Cs2 O1 [Pnma, orthorhombic]
functional: r2SCAN+rVV10
calculated band gap: 1.22 eV
experiment: Cs2 O1 (R-3m): band gap = 2.0 eV (approximate)

As2 O8 Sc1 Tl1 [I-4m2, tetragonal]
functional: r2SCAN+rVV10
calculated band gap: 2.57 eV

Bi8 Ga14 Ir1 O36 Tl1 [P2, monoclinic]
functional: r2SCANh
calculated band gap: 2.25 eV

GeSiSe3 [P21/c]
functional: r2SCAN+D4
calculated band gap: 2.00 eV